Calculated properties

| Crystal | System | Functional | Remark | Lower bound on the uptake rate on Cu(111) relative to that on SiO2 at 150 °C, as log10 | Lower bound on the uptake rate on Cu(111) relative to that on SiO2 at 250 °C, as log10 | Upper limit of log10(R_Cu(111)/R_SiO2) for uptake at 150 °C | Upper limit of log10(R_Cu(111)/R_SiO2) for uptake at 250 °C |
|---|---|---|---|---|---|---|---|
| Cu(111) (clean) vs. a-SiO2 (4.1 OH nm⁻²) | initial uptake of tetrakis(dimethylamido)zirconium after the inhibitor acetic acid (100 Pa; a layer with a one-molecule gap in each cell wherever it stays), precursor partial pressure 10 Pa | transition-state theory on r²SCAN+rVV10 (no better than guessing on published processes) | this method missed its lab check on sticking probabilities; first steps on ideal surfaces, not a film's selectivity; one patch of a glass that a learned potential made; the limits are for a further step that takes 1 s or no time; the slab has a lower form; this approach missed its lab check on selectivity; uptake on Cu(111) is rough; uptake on SiO2 is rough | -3.1 | -3.1 | -0.9 | -1.5 |